monoclinic Hf₃C₂O (space group C2/m)
functional: DFT-r2SCAN
average interband ε_2 from 800 to 2500 nm: 28.4
spectrally averaged (700–1350 nm) volume-normalised absorption of a small nanosphere in water: 5.6 μm² per μm³
spectrally averaged (400–700 nm) volume-normalised absorption of a small nanosphere in water: 30.8 μm² per μm³

orthorhombic Ga₄Ca₃O₉ (space group Cmm2)
functional: r²SCAN+rVV10
magnetic moment: 0.00 Bohr magnetons per atom